First-principles data

formula, case, method, remark, "imaginary vibrational wavenumber of the oxygen atom in a frozen host matrix, lowest of three modes [cm^-1]", median of the three oxygen vibration frequencies in the frozen-host approximation [cm^-1], highest of the three O vibrational frequencies with host atoms fixed [cm^-1]
single O atom inserted into amorphous TiB2, "in one cell, at the highest saddle of the easiest endless path, with nearby atoms B 1.36, Ti 1.90, Ti 2.04, Ti 2.40 Å away", DFT-r2SCAN, a learned potential made the glass, 169, 469, 897